DFT-PBEsol gives CO4Si (C2221) an orientationally averaged effective hole mass (harmonic average) of 1.932 m₀, an arithmetic mean of the Voigt and Reuss shear moduli of 63.10 GPa, a modulus of elasticity (Hill average) of 135.3 GPa, a maximum zone-centre vibrational frequency of the computational cell of 1207 1/cm, an energy relative to the composition-weighted average of SiO2 and CO2 in their P41212 forms of 13.66 meV/atom and an isotropic Poisson ratio (VRH) of 0.072.
DFT (LDA) gives Cd3MgSSe3 (R3m) an orientationally averaged effective hole mass (harmonic average) of 0.259 m₀, a maximum zone-centre vibrational frequency of the computational cell of 328.2 1/cm and an energy relative to the composition-weighted average of MgCd3S4 and MgCd3Se4 in their P-43m forms of 4.084 meV/atom.
optB86b-vdW gives Po3S5Se (P1) an orientationally averaged effective hole mass (harmonic average) of 0.297 m₀.
r2SCAN+D4 predicts that AlAs4In4P (Imm2) has an orientationally averaged effective hole mass (harmonic average) of 0.129 m₀.